First-principles data

Ru(0001), with a full layer of H in fcc hollows, surface Ru atom (bonded to 2 H and 9 Ru, and to C of the adsorbate; 0.2 Å above the adsorbate-free surface's top heavy atom) beside reacted CF2 (turned into CHF2 (with H from the slab, on Ru)), coverage 0.99 per nm²
functional: r2SCAN on r2SCAN+rVV10 geometries
remark: other products may be lower
Bader charge of Ru (ground state): 0.23 e
Bader charge of Ru (with the core hole, counting its charge): -0.10 e

Nb (Im-3m), Ru migration by the vacancy mechanism, on Nb's site, paired with a vacancy of Nb
functional: DFT-r2SCAN
Bader charge of Ru (in the lowest state): -1.56 e
magnetic moment of Ru (in the lowest state): 0.0 μB
relaxation volume (in the lowest state): -13.5 Å³
shortest Ru-Nb distance (in the lowest state): 2.77 Å

an extra Ru atom in amorphous La2O3, charge +1, mean over cells' lowest sites
functional: DFT-r2SCAN
remark: a learned potential made the glass
Bader charge of Ru: 0.58 e
net spin moment: 1 μB

pristine RuAl(110), surface Ru atom (bonded to H, 6 Al and 4 Ru, and to C of the adsorbate; 0.1 Å above the adsorbate-free surface's top heavy atom; one of 2 alike) beside intact adsorbed NiCp2, coverage 1.00 per nm²
functional: r2SCAN on r2SCAN+rVV10 geometries
remark: partly dissociated, with a bond stretched by over 18%
Bader charge of Ru (ground state): -1.65 e
Bader charge of Ru (with the core hole, counting its charge): -1.51 e

one Ru atom on free-standing monolayer 1H-MoSe2 with O in place of one Se of the upper face, where it lands from above
functional: r2SCAN+rVV10
Bader charge of Ru: 0.37 e
Hirshfeld moment of Ru: 1.47 μB
net spin moment: 2 μB
shortest Ru-O distance: 2.15 Å
shortest Ru-Se distance: 2.38 Å
shortest Ru-Mo distance: 2.56 Å

Ru on Ti's site in amorphous Ti38B25N37, mean over sites
functional: DFT-r2SCAN
remark: a learned potential made the glass
Bader charge of Ru: 0.27 e
Bader volume of Ru: 15.2 Å³
magnetic moment of Ru: 0.0 μB
distance from Ru to its nearest atom: 2.05 Å

NiSi (Pnma), Ru migration by the vacancy mechanism, on Ni's site, paired with a vacancy of Ni, axes b < a < c
functional: DFT-r2SCAN
Bader charge of Ru (in the lowest state): -1.09 e
magnetic moment of Ru (in the lowest state): 0.0 μB
relaxation volume (in the lowest state): 0.6 Å³
shortest Ru-Si distance (in the lowest state): 2.32 Å
shortest Ru-Ni distance (in the lowest state): 2.67 Å

Rh (Fm-3m), Ru on Rh's site at the top of the slip by 1/6[11-2] on (111)
functional: DFT-r2SCAN
Bader charge of Ru (on the site nearest the fault plane): 0.23 e
distance from Ru to its nearest atom (on the site nearest the fault plane): 2.629 Å
Bader charge of Ru (far from the fault): 0.24 e
distance from Ru to its nearest atom (far from the fault): 2.673 Å
relaxation volume (far from the fault): -0.3 Å³

interstitial Ru in amorphous Si2N2O, charge 0, mean over cells
functional: DFT-r2SCAN
remark: a learned potential made the glass; the guest binds to a flaw of the glass in some cells
Bader charge of Ru (at the start of migration): -0.09 e
net spin moment (at the start of migration): 1.3 μB
distance from Ru to its nearest atom (at the start of migration): 2.02 Å
strain energy of the glass (at the start of migration): 2.68 eV

lone Ru adatom on a suspended 1H-MoS2 sheet, one layer thick, strained 6% in biaxial tension, with two nearest S vacancies on opposite surfaces, where it lands
functional: r2SCAN+rVV10
Bader charge of Ru: -0.43 e
shortest Ru-Mo distance: 2.36 Å

Ru at an Ta site in a-Ta36Si14N50, mean over sites
functional: DFT-r2SCAN
remark: a learned potential made the glass
Bader charge of Ru: 0.52 e
Bader volume of Ru: 13.7 Å³
magnetic moment of Ru: 0.0 μB
distance from Ru to its nearest atom: 2.09 Å

interstitial Ru in amorphous NbN, relaxed from the largest voids, mean over sites
functional: DFT-r2SCAN
remark: a learned potential made the glass
Bader charge of Ru (at the easiest hop's saddle): -0.02 e
Bader volume of Ru (at the easiest hop's saddle): 16.7 Å³
magnetic moment of Ru (at the easiest hop's saddle): 0.0 μB
distance from Ru to its nearest atom (at the easiest hop's saddle): 2.00 Å